Calculations on Sc3MgIn4 in I4/mmm with r²SCAN yield a work of adhesion at the interface with Al(001) calculated with the r2SCAN functional of 2.15 J/m^2 and a wetting ratio W_ad/2γ with Al(001) (r²SCAN) of 1.001.
Calculations on TbCr2Si2C in P4/mmm with r²SCAN yield a work of adhesion at the interface with Al(001) calculated with the r2SCAN functional of 1.90 J/m^2 and a wetting ratio W_ad/2γ with Al(001) (r²SCAN) of 0.884.